Calculated properties

When the cesium platinum telluride Cs₆PtTe₂ (Fm3̄m) is calculated with r²SCAN+rVV10, the phonon frequency with the largest IR intensity is 50 cm-1, the IIR of the most intense line is 260 km/mol per formula unit, the total integrated infrared absorption intensity per unit volume is 1.20 km/mol per Å³, the IR intensity ratio I_max/ΣI is 53 % and the ω_max(Γ) without LO-TO splitting is 111 cm-1.
When La2AlRhO6 (R-3) is calculated with DFT (r2SCAN), the phonon frequency with the largest IR intensity is 426 cm-1, the IIR of the most intense line is 3171 km/mol per formula unit, the total integrated infrared absorption intensity per unit volume is 79.05 km/mol per Å³, the IR intensity ratio I_max/ΣI is 34 % and the ω_max(Γ) without LO-TO splitting is 734 cm-1.
We ran r²SCAN+rVV10 on PbTeI₆ (R3) and found that its phonon frequency with the largest IR intensity is 141 cm-1, its IIR of the most intense line is 466 km/mol per formula unit, its total integrated infrared absorption intensity per unit volume is 3.66 km/mol per Å³, its IR intensity ratio I_max/ΣI is 38 % and its ω_max(Γ) without LO-TO splitting is 153 cm-1.
When Dion–Jacobson Nb₃Sr₂KO₁₀ is calculated with DFT (r2SCAN) (remark: with a line 93% as strong at 186 cm⁻¹), the phonon frequency with the largest IR intensity is 196 cm-1.